Task: estimate the DFT-PBE result for the (10-10) surface of wurtzite SiGe in P63mc (16.9 Å film, hydrogen-capped) (remark: doubtful: it includes the strain energy of another functional's geometry).
Answer: surface energy γ relative to the bulk crystal and gas-phase H$_{2}$ 0.248 J/m^2

Task: estimate the rev-vdW-DF2 result for a (10$\bar{1}$0) slab of trigonal ordered Sn$_{0.5}$Ge$_{0.5}$ in P$\bar{3}$m1, no. 164 (11.1 Å film, hydrogen-capped) (remark: doubtful: it includes the strain energy of another functional's geometry).
Answer: surface energy γ relative to the bulk crystal and gas-phase H$_{2}$ 0.353 J/m^2

Q: What does DFT-PBE give for a (10$\bar{1}$0) slab of wurtzite carborundum (10.6 Å film, hydrogen-capped) (remark: doubtful: it includes the strain energy of another functional's geometry)?
A: The surface energy γ relative to the bulk crystal and gas-phase H$_{2}$ is -0.030 J/m^2.

Q: What does DFT (r2SCAN) give for the (001) surface of open-framework Si (Si24) in Cmcm (6.3 Å film, hydrogen-capped)?
A: The surface energy γ relative to the bulk crystal and gas-phase H$_{2}$ is 0.086 J/m^2.